compound; symmetry; system; theory; remark; E_seg per Ti atom (bulk → relaxed cleavage surface, negative values weaken cohesion) [eV]; relative change in relaxed work of separation with respect to the pure crystal [%]
iridium; Fm-3m; cleavage along a (111) plane doped with Ti at Ir sites, 3.91 Ti atoms/nm² (1 per 4 primitive surface cells), charge-neutral supercell, cleaved between atomic layers 2.22 Å apart; RPBE on rescaled r2SCAN geometries; the same calculation in r2SCAN missed its lab check; 0.44; 6.5